Computed values

## tetragonal ZrRhCu$_{2}$ (I4/mmm)
r²SCAN results
absorption of a small sphere in water (400 to 700 nm): 6.7 μm²/μm³
absorption of a small sphere in water (700 to 1350 nm): 4.5 μm²/μm³